Simulation summary

[DFT-PBEsol] SrMg4 in I4/m, (110) surface, 20.3 Å film: work function = 3.7 eV
[DFT-PBEsol] MgHf2Ir3 in #123, (101) face, 6.0 Å slab: work function = 4.0 eV
[DFT-PBEsol] RuCo4Ni3 in #25, (110) face, 10.1 Å slab: work function = 5.2 eV
[r²SCAN+rVV10] Rh3Sn4 in C2/m, (100) surface, 6.3 Å film (remark: doubtful): work function = 4.3 eV
[DFT-PBEsol] BaCa3Pd in #194, (10-10) face, 7.0 Å slab: work function = 2.7 eV
[rVV10] HfTi2Te6 in P-31m, sheet, 2 layers: work function = 5.0 eV
[DFT-HSE06] Pd5Te in #12, (110) face, 9.2 Å slab: work function = 4.9 eV
[r²SCAN+SOC] Sc4PtCu2Al in #166, (11-20) face, 11.5 Å slab: work function = 3.7 eV
[HISS] Zr4TiC5 in I4/mmm, (110) surface, 4.6 Å film: work function = 3.2 eV
[r²SCAN+rVV10] L12 Fe3Pt, (311) face, 6.6 Å slab: work function = 4.5 eV
[DFT-PBEsol] Ti4CrGe3 in #140, (101) face, 4.4 Å slab: work function = 3.9 eV
[DFT (LDA)] CaHf4Zn5 in #123, (110) face, 7.0 Å slab: work function = 3.4 eV
[DFT (LDA)] BaZn2AlGe in #107, (100) face, 11.1 Å slab: work function = 3.0 eV
[SG4] Ir3Rh, (0001)-oriented film, around 11 Å in thickness: work function = 5.5 eV
[DFT-HSE06] CrMnAl2 in #99, (110) face, 6.1 Å slab: work function = 4.5 eV
[DFT-HSE06] LuCuAl in #189, (10-10) face, 18.1 Å slab: work function = 3.5 eV